Crystal; Symmetry; Case; Theory; Remark; Surface energy [J/m2]
monoclinic Ag₃PbZn₂O₆; C2/m, #12; (3 3 -1) surface; r2SCAN; -; 0.86
Li7Ag32AuF40; P2; (010) surface; r2SCAN; may be polar; 0.34
trigonal YTh₂N₂; P-3m1, #164; (01-11) surface; r2SCAN; -; 1.07
orthorhombic Sc₇ZrV₇O₂₈(CO₄); Fmm2, #42; (1 1 0) surface; r2SCAN; -; 0.89